Simulation summary

formula	space group	case	method	remark	result
regular Si-Si bond plus S near the Si<sub>4</sub>O<sub>5</sub>N<sub>2</sub>-on-Si(001) interface	-	in the silicon, 1.0 Å away from interface 1	HSE06	one site in one model	net spin moment (charge state 0) 0.00 μB; length of the S atom's shortest bond, to Si (charge state 0) 2.110 Å; intrinsic atomic orbital (IAO) charge of the S atom (charge state 0) -0.40 e
an extra Rh atom in amorphous CaMgSi2O6	-	charge +1, Fermi level at mid-gap, mean over cells' lowest sites	HSE06 on r2SCAN geometries	not checked against measurements; a learned potential made the glass	solution energy (against a free Rh atom) -2.39 eV
zircon-type ZrSiO<sub>4</sub>	-	complex of an interstitial H atom and an interstitial H atom, charge -1, spin 1/2, about C1 symmetry, nucleus: Zr with 8 O at 2.19 to 2.33 Å and 1 H at 2.31 Å, with the most spin	HSE06	hardly checked against measurements for such a metal; this charge is never the stable one; much of the isotropic part may be the PAW potential's error; the isotropic part is numerically unsure by about 3 MHz; the orbital term is left out, and may be large; the isotropic part lacks core polarization	principal ⁹¹Zr hyperfine value (smallest in size) 88.3 MHz; principal ⁹¹Zr hyperfine value (middle in size) 102 MHz; principal ⁹¹Zr hyperfine value (largest in size) 161 MHz
reconstructed OH-terminated amorphous InGaZnO<sub>4</sub> after addition of HCl at 0.9 per nm²	-	recoil ejection of InCl from the surface, 10.08 eV kick of the InCl group as a whole away from the surface along its normal, attached through 5 In-O bonds, In 1.94 Å below the topmost atom, 1.16 nm² cell at 0 K, one trajectory, fragment = kicked atoms with any co-departing ligands, minus dropped ones	r2SCAN molecular dynamics	may be off, as the trajectory didn't conserve energy well; a learned potential made the glass	magnetic moment within the departing fragment's atomic spheres (at 14.8 fs) 0.00 μB; magnetic moment within the departing fragment's atomic spheres (at 29.8 fs) 0.00 μB; magnetic moment within the departing fragment's atomic spheres (at 47.8 fs) 0.00 μB; magnetic moment within the departing fragment's atomic spheres (at 67.3 fs) 0.00 μB; magnetic moment within the departing fragment's atomic spheres (at 94.3 fs) 0.00 μB; magnetic moment within the departing fragment's atomic spheres (at 128.8 fs) 0.00 μB
non-crystalline In–Ga–Zn oxide with [In]:[Ga]:[Zn] = 3:1:1	-	O atom (bonded to 3 In at 2.06 to 2.21 Å), pristine, quenched model 8	LAK on r2SCAN geometries	such values missed their lab check; a learned potential made the glass	quadrupole coupling C_Q of ¹⁷O 3.17 MHz
the reaction Ni(EtCp)2* → Ni(cyclo[C(CHCH3)CHCHCHCH])(EtCp)* + H* on Ni/Si-terminated NiSi(111) precovered with 2.6 H per nm²	-	1.54 nm² cell	harmonic transition-state theory on optB88-vdW//rev-vdW-DF2	the same calculation in rev-vdW-DF2 missed its lab check on clean surfaces' barriers; any barrier to entering the layer is left out; may be too fast, as any rise to the separated fragments isn't counted	log10 of the reaction probability per collision from the gas (300 °C, if the layer doesn't block it) 0.0
AlH(CH<sub>3</sub>)<sub>2</sub>/IrAl(110) adsorption system (Al/Ir-terminated, 7.8 CH<sub>3</sub>/nm² preadsorbed)	-	periodic surface cell of 1.02 square nanometres	rev-vdW-DF2	this method missed its lab check on clean surfaces; an adsorbed state may be short-lived; a bond is so stretched that an adsorbate may be little more than its pieces; it may split as it lands; it binds differently on the clean surface	change in adsorption energy from the clean surface (positive if weaker) 2.33 eV
adsorbed ScI<sub>3</sub> on Al<sub>3</sub>Sc(111) (mixed Al/Sc termination, I precoverage 5.2 nm⁻²)	-	periodic surface cell of 1.16 square nanometres	rev-vdW-DF2	an adsorbed state may be short-lived	net Bader charge on the adsorbate -0.26 e; work function change on adsorption 0.44 eV; highest harmonic wavenumber of the adsorbate 268 cm-1
amorphous SiO2 with 4.1 OH per nm²	-	band of the torsion of CH3 bonded to C (one mode per cell) at the reacting site after the step O-H* + SiMe3(NEt2) → O-SiMe2(NEt2)* + CH4, 1.5 nm² cell	r2SCAN+rVV10	not checked against measurements; one small patch, and a learned potential made the glass; the product may have lower forms; less sure, as it couples to atoms that were held	infrared intensity (per cell, field normal to the surface) 0.0 km/mol
monoclinic hafnium oxide	-	complex of Al substituting for Hf and W substituting for Hf, charge -1, spin 1, about C1 symmetry, nucleus: Hf with 7 O at 2.03 to 2.26 Å, 3.57 Å from the atom with the most spin	r2SCAN on HSE06 geometries	hardly checked against measurements for such a metal; the isotropic part lacks core polarization	isotropic ¹⁷⁷Hf hyperfine coupling a 5.18 MHz; axial ¹⁷⁷Hf hyperfine coupling b (A∥ = a + 2b) 0.25 MHz
hexagonal tungsten carbide (WC)	P-6m2	titanium impurity atoms dissolved, Δμ<sub>i</sub> ≤ 0 and vacancy E<sub>f</sub> ≥ 0 as the only bounds on the rich limits, no limits from other compounds	PBEsol on r2SCAN geometries	the same calculation in r2SCAN missed its lab check; may not be converged with the cell's size; this route is in doubt	equilibrium activation energy of diffusion by W vacancies, from its most stable site (W-rich) 10.25 eV; equilibrium activation energy of diffusion by W vacancies, from its most stable site (C-rich) 9.76 eV
alpha-alumina	R-3c	complex of Hf substituting for Al and an interstitial H atom, charge +1, spin 1/2, about C1 symmetry, nucleus: O with 4 Al at 1.88 to 2.00 Å and 1 H at 2.03 Å, 2.03 Å from the atom with the most spin, mean of 2 alike	HSE06	this charge is never the stable one	principal ¹⁷O hyperfine value (smallest in size) -15.2 MHz; principal ¹⁷O hyperfine value (middle in size) -15.2 MHz; principal ¹⁷O hyperfine value (largest in size) -41.7 MHz; core-polarization part of the isotropic ¹⁷O hyperfine coupling 6.73 MHz
hydrogenated amorphous silicon carbide (SiC:H) with 42% H (modelled as Si40C44H60)	-	reaction Si-CH3 + H2S → Si-SH + CH4 of one molecule with one Si-CH3 bond, at one 1.86 Å bond picked as typical, with the attacked Si bonded to 4 C, and the leaving C to 3 H and 1 Si at angles of 107°, 113° and 114° to the bond	rev-vdW-DF2 on r2SCAN+rVV10 geometries	not checked against measurements; the glass is a bond-switching model	energy of the molecule beside the bond before it reacts (relative to the free gas and the empty glass) 0.06 eV
O diffusion into the Co/Si-terminated CoSi(100) surface	-	weakest-bound atom of a 5.1 atoms/nm² O adlayer (4 per supercell), from its preferred adsorption site to its preferred subsurface site in the top 2.15 Å, others still adsorbed	rev-vdW-DF2	not checked against measurements; rough, as the saddle is mainly a motion of other atoms; the saddle leads to a state with another adatom moved	zero-point correction to the barrier -0.02 eV; rate prefactor (300 °C) 5.3e+12 s⁻¹
amorphous Ga-Zn oxide (Ga:Zn = 1:5)	-	Zn atom (bonded to 4 O; 3.29 Å from the defect) at interstitial H (charge +1; as a hydroxyl; nearest metals Zn at 2.4 Å, Zn at 2.4 Å, Zn at 2.5 Å, Zn at 2.5 Å and Zn at 2.7 Å)	r2SCAN	not checked against measurements; a learned potential made the glass; without the cell's charged background, about 0.2 eV higher per unit of positive charge; with the core hole its sign may differ	initial-state Zn 1s binding-energy shift (relative to its element's mean in the defect-free film) -0.02 eV; initial-state Zn 1s binding-energy shift (relative to the same atom without the defect) 0.13 eV
bare W(110)	-	reaction C5H5* → C5H4* + H* (ligand's decomposition on a metal; following CpH → C5H5* + H), 1.13 nm² cell	rev-vdW-DF2//r2SCAN+rVV10	not checked against measurements	reaction energy -0.04 eV; reaction energy (to the product, at the best site found) -0.25 eV